Calculated properties

compound  symmetry  method  cell volume per atom [A^3/atom]
trigonal Cd5ZnS3Se3  P3m1  PBE+D4  26